Formula & System & Functional & Remark & Result \\
\hline
S-site F in free-standing 1T-PtS$_{2}$ single layer & - & HSE06 & a hybrid suits the metal reservoir poorly; not checked against measurements & neutral formation energy from F$_{2}$ gas and α-S -0.55 eV \\
SiO$_{2}$ (amorphous, 1.4 free OH/nm²) & one impact of a neutral 25 eV H atom, incident along the normal, aimed at a point 0.1 Å from the highest Si atom, on a line that passes 1.28 Å from O at the top and 1.96 Å from H 0.1 Å above the top, slab at 0 K, depths below the host's highest atom, negative above it & r²SCAN molecular dynamics & the pseudopotentials make the closest collision's repulsion too low; one trajectory, not a mean; a learned potential made the glass & change in potential energy ΔU at t = 5.7 fs 5.01 eV; change in potential energy ΔU at t = 6.8 fs 1.08 eV; change in potential energy ΔU at t = 7.7 fs 0.61 eV; change in potential energy ΔU at t = 8.7 fs 0.75 eV; change in potential energy ΔU at t = 9.7 fs 1.07 eV; change in potential energy ΔU at t = 50 fs 1.72 eV \\
bare rutile SnO2(110) & etch step CH3F(g) → CH3 (on 1 O) + F (on 1 Sn) (CH3F breaking its C-F bond), 1.29 nm² cell & transition-state theory on HSE06-D3(BJ)//r²SCAN+rVV10 & not checked against measurements; sensitive to the slab's thickness & log₁₀ of the barrier-crossing rate (s⁻¹ per free site) from the gas phase at 250 °C and 1 Torr -6.4; log₁₀ of the barrier-crossing rate (s⁻¹ per free site) from the gas phase at 600 °C and 1 Torr -2.7; base-10 logarithm of the first-order rate constant in s⁻¹ for reaction of the adsorbed reactant at 25 °C -15.9; base-10 logarithm of the first-order rate constant in s⁻¹ for reaction of the adsorbed reactant at 250 °C -4.1; base-10 logarithm of the first-order rate constant in s⁻¹ for reaction of the adsorbed reactant at 600 °C 2.3 \\
H$_{2}$ on Si-terminated tetragonal MoSi$_{2}$(112) in the presence of preadsorbed hydrogen (9.7 × 10¹⁴ atoms/cm²) & surface cell area 1.24 nm² & optB88-vdW//rev-vdW-DF2 & the same calculation in rev-vdW-DF2 missed its lab check on clean surfaces & E$_{ads}$ (negative if bound) -0.10 eV; coverage-induced change in adsorption energy from the clean surface (positive if weaker) -0.02 eV \\